Computed values

Q: What does r2SCAN meta-GGA give for Zn7P10 (space group No. 43)?
A: The electron mass parallel to the c-axis is 0.35 m_0, the effective electron mass in the b direction is 0.64 m_0 and the electron m* (∥ a) is 0.74 m_0.

Task: estimate the r2SCAN meta-GGA result for Zr4Ru7Si6 (space group No. 229).
Answer: EFG Vzz (Zr) 14.9 ×10²¹ V/m², asymmetry parameter η of the Zr EFG tensor 0.00, size of the Zr NMR quadrupolar coupling CQ 63.6 MHz, highest-frequency Zr NQR line 19.1 MHz, EFG Vzz (Si) 0.16 ×10²¹ V/m² and asymmetry parameter η of the Si EFG tensor 0.00

Task: estimate the r2SCAN meta-GGA result for Ni12In3Sb (space group P4/mmm).
Answer: distance between nearest nickel atoms 2.59 Å, NN Ni–Sb separation 2.59 Å and NN Ni–In separation 2.61 Å

Task: estimate the r2SCAN meta-GGA result for Fr3ZnF6 (space group Fm-3m).
Answer: NN Zn–F separation 1.95 Å and NN Fr–F separation 2.81 Å

Task: estimate the HSE06 hybrid DFT result for In2UMoO8 (space group No. 65).
Answer: calculated minimum direct energy gap 1.28 eV

Q: What does r2SCAN meta-GGA give for Mg3Ir2Cu (space group No. 65)?
A: The ε2 at 0.5 eV excluding the intraband (Drude) term is 34, the ε2 at 0.75 eV excluding the intraband (Drude) term is 47, the ε2 at 1 eV excluding the intraband (Drude) term is 41, the ε2 at 1.25 eV excluding the intraband (Drude) term is 32, the ε2 at 1.5 eV excluding the intraband (Drude) term is 27 and the ε2 at 2 eV excluding the intraband (Drude) term is 17.

Q: What does r2SCAN meta-GGA give for Ag4SiS4 (space group C2)?
A: The electron effective mass along a direction 9° from the reciprocal axis c* is 0.24 m_0, the effective electron mass in the b direction is 0.28 m_0 and the conduction-band effective mass at 9° from the a axis is 0.51 m_0.

Task: estimate the HSE06 hybrid DFT result for Ca3Ce2HfN6 (space group No. 12).
Answer: calculated energy band gap 2.24 eV